Be at the Σ5 (310)[001] symmetric tilt grain boundary in bcc Mo (one solute atom per 0.78 nm²) was studied in PBEsol (remark: only its sign in r2SCAN was checked against measurements), where its change in ideal work of separation per segregant atom, Rice-Wang thermodynamic model, segregant at its most favourable site on either fracture surface (negative if embrittling) equals -0.33 eV.